| Formula | Symmetry | Case | Method | Remark | Result |
|---|---|---|---|---|---|
| amorphous In-Ga oxide (In:Ga = 1:1) | - | O atom (bonded to 3 Ga; 3.75 Å from the defect) at interstitial H (charge -1; as a hydroxyl; nearest metals Ga at 2.3 Å, In at 2.6 Å, In at 2.7 Å, Ga at 2.7 Å and Ga at 2.7 Å) | r2SCAN | such values missed their lab check; a learned potential made the glass; metals trap two of the electrons, and in HSE06 such forms are almost never as stable as charge +1; includes a lasting rearrangement of the glass | quadrupole coupling C_Q of ¹⁷O 5.25 MHz; field-gradient asymmetry η 0.49 |
| Nb4N3 | I4/mmm | Mo migration by the vacancy mechanism, on Nb's site, paired with a vacancy of Nb, rich limits set by the pure elements or spontaneous vacancies, ignoring other compounds | optB86b-vdW on r2SCAN geometries | the same calculation in r2SCAN missed its lab check; diffusion in real samples may be far faster | activation energy of diffusion with equilibrium vacancies (Nb-rich) 5.50 eV; activation energy of diffusion with equilibrium vacancies (N-rich) 3.49 eV |
| β-Ga2O3 | C2/m | Se on O's site, on the O site with 3 Ga neighbours at a mean 1.91 Å, net spin 1 μB at charge +1 and 0 μB at charge 0 | DD-r2SCAN | one charge is never the lowest (negative U) | transition level above valence band (+1/0) 2.09 eV; transition level below conduction band (+1/0) 3.45 eV |
| oxygen vacancy near the interface of germanium (001) with GeO2 | - | 5.1 Å into the amorphous GeO2 from interface 2, total charge 0, reaction: Ge-Ge + H2O → Ge-OH + H-Ge | r2SCAN | one path at one site in one model; may include a change elsewhere in the stack; not checked against measurements | energy of the initial state relative to the neutral site alone and H2O in the gas -0.55 eV; energy of the final state relative to the neutral site alone and H2O in the gas -1.17 eV |